Task: estimate the rev-vdW-DF2 result for Nb on Hf's site beside a vacancy of S in free-standing monolayer 1T-HfS2 (remark: a further charge may be stable).
Answer: stable charge state at midgap Fermi level 1 e